Computed values

Formula; Space group; experiment; Theory; Result
rock-salt RbI; Fm-3m; a = 7.325 Å (NaCl structure, x-ray diffraction), density 3.48 g/cm³; GGA-PBEsol; "lattice constant a 7.300 Å; density 3.626 g/cm³; mean distance to the nearest neighbour 3.650 Å; mean distance from I to its 6 nearest neighbours 3.650 Å"
lanthanum nickel phosphide LaNi2P2; I4/mmm, No. 139; -; GGA-PBEsol; resistivity times mean free path, ρλ (along c) 12.66 10⁻¹⁶ Ω m²